Calculated properties

Task: estimate the harmonic transition-state theory on r2SCAN+rVV10//rev-vdW-DF2 result for the reaction Si(CH3)(N(C(CH3)(NCH3))(CH3))* → Me-amd* + SiCH3* on Ru(0001) (Me-amd: N,N'-dimethylacetamidinate) (remark: the same calculation in rev-vdW-DF2 missed its lab check on barriers).
Answer: log10 k_fwd (s⁻¹) at 200 °C 10.2, log10 k_fwd (s⁻¹) at 300 °C 10.8, log10 k_fwd (s⁻¹) at 400 °C 11.2 and log₁₀(k_−1/s⁻¹), reverse step, per site with θ = 1 for each reacting adsorbate, T = 300 °C 6.7

Task: estimate the harmonic transition-state theory on r2SCAN+rVV10//rev-vdW-DF2 result for C6H6(ad) → cyclo-CCHCHCHCHCH(ad) + H(ad) on rhodium (111) (remark: the same calculation in rev-vdW-DF2 missed its lab check on barriers; the slab's lower magnetic state isn't used).
Answer: log10 k_fwd (s⁻¹) at 200 °C 3.2, log10 k_fwd (s⁻¹) at 300 °C 5.1, log10 k_fwd (s⁻¹) at 400 °C 6.4, log₁₀(k_−1/s⁻¹), reverse step, per site with θ = 1 for each reacting adsorbate, T = 300 °C 8.5 and log10 of the fraction of gas-phase collisions with the surface that lead to reaction at 300 °C 0.0

Task: estimate the harmonic transition-state theory on rev-vdW-DF2 result for the reaction HCOOH* → COOH* + H* on Mo(110) (remark: this method missed its lab check on barriers).
Answer: log10 k_fwd (s⁻¹) at 200 °C 10.2, log10 k_fwd (s⁻¹) at 300 °C 10.8, log10 k_fwd (s⁻¹) at 400 °C 11.2, log₁₀(k_−1/s⁻¹), reverse step, per site with θ = 1 for each reacting adsorbate, T = 300 °C 5.4 and log10 of the fraction of gas-phase collisions with the surface that lead to reaction at 300 °C 0.0

Q: What does harmonic transition-state theory on RPBE//rev-vdW-DF2 give for the reaction Ir(CH2CHCHCH2)(Cp)* + O* → Ir(CH2CHCCH2)(Cp)* + OH* on Ir(211) (remark: the barrier may be far too high, as the path may not begin at the reactant's lowest pose)?
A: The lg(kf/s⁻¹) at 200 °C, site-normalised, unit coverages is -5.9, the lg(kf/s⁻¹) at 300 °C, site-normalised, unit coverages is -2.4, the lg(kf/s⁻¹) at 400 °C, site-normalised, unit coverages is 0.0 and the log₁₀(k_−1/s⁻¹), reverse step, per site with θ = 1 for each reacting adsorbate, T = 300 °C is -12.0.

Q: What does harmonic transition-state theory on rev-vdW-DF2 give for CHCHCHC* dissociation into CCHCHC* and H* on the Si-terminated C49-TiSi2(021) surface (a < c < b) (remark: this method missed its lab check on barriers)?
A: The log10 k_fwd (s⁻¹) at 200 °C is 7.0, the log10 k_fwd (s⁻¹) at 300 °C is 8.0, the log10 k_fwd (s⁻¹) at 400 °C is 8.8 and the log₁₀(k_−1/s⁻¹), reverse step, per site with θ = 1 for each reacting adsorbate, T = 300 °C is 7.0.

Task: estimate the harmonic transition-state theory on r2SCAN+rVV10//rev-vdW-DF2 result for the reaction H2O* + O* → 2 OH* on Si-terminated IrSi(011) (axes b < a < c) (remark: the same calculation in rev-vdW-DF2 missed its lab check on barriers).
Answer: lg(kf/s⁻¹) at 200 °C, site-normalised, unit coverages 12.0, lg(kf/s⁻¹) at 300 °C, site-normalised, unit coverages 12.1, lg(kf/s⁻¹) at 400 °C, site-normalised, unit coverages 12.1 and log₁₀(k_−1/s⁻¹), reverse step, per site with θ = 1 for each reacting adsorbate, T = 300 °C -6.5

Q: What does harmonic transition-state theory on RPBE//rev-vdW-DF2 give for the surface reaction SiClN(CH3)2_ads → N(CH3)2_ads + SiCl_ads at the Ni/Si-terminated (111) surface of NiSi (remark: the surface itself rearranges; the saddle has no imaginary mode on a rigid slab; the barrier may be too low, as DFT didn't follow the whole path)?
A: The log10 k_fwd (s⁻¹) at 200 °C is 10.2, the log10 k_fwd (s⁻¹) at 300 °C is 10.7 and the log10 k_fwd (s⁻¹) at 400 °C is 11.0.

Q: What does harmonic transition-state theory on optB88-vdW//rev-vdW-DF2 give for the reaction Ru(chd)* → Ru(cyclo[CH2CHCHCHCHCH])* + H* on Al-terminated RuAl(100) (chd: 1,3-cyclohexadiene) (remark: the same calculation in rev-vdW-DF2 missed its lab check on barriers; the barrier may be too low, as DFT didn't follow the whole path)?
A: The log10 k_fwd (s⁻¹) at 200 °C is 7.5, the log10 k_fwd (s⁻¹) at 300 °C is 8.4, the log10 k_fwd (s⁻¹) at 400 °C is 9.1 and the log₁₀(k_−1/s⁻¹), reverse step, per site with θ = 1 for each reacting adsorbate, T = 300 °C is 8.8.